ZrNiAl [P-62m] was studied in r²SCAN+rVV10, where its calculated electronic band gap equals 0.0 eV.
Within DD-r²SCANH with spin-orbit coupling, trigonal Sc2In4O9 [P-3c1] is found to have a calculated electronic band gap of 5.0 eV.